Simulation summary

Formula	Space group	Case	Theory	Heat of formation [eV atom⁻¹]
CuTaF6	I4/m	-	r²SCAN	-2.90
InTe2	Pmma	-	r²SCAN+rVV10	-0.34
Ba₂Ni₃Ir₅	Pmc2₁	-	r²SCAN	-0.14
Sc₂ZrO₅	P-1	no spin	r²SCAN	-3.77